SiH3(NiPr2) adsorbed on amorphous SiO2 with 4.1 Si-CH3 per nm² (coverage 0.69 per nm², intact) was studied in r2SCAN+rVV10 (remark: one small patch, and a learned potential made the glass), where its shortest nonbonded distance from adsorbate H to surface O equals 2.48 Å and its largest change in Si-H bond length on adsorption equals -0.012 Å.